tetragonal NbVO4 [I-4m2, No. 119], +0.5% isotropic strain within the (100) plane
functional: LDA
magnetization M: 0.30 μB/atom